Calculations on a Mo-on-Y substitution in A-type Y2O3 (space group P-3m1) (1 of 12 replaced) with r²SCAN (remark: doubtful: two programs disagree under PBEsol) yield a largest spin moment on one atom of 2.421 μB.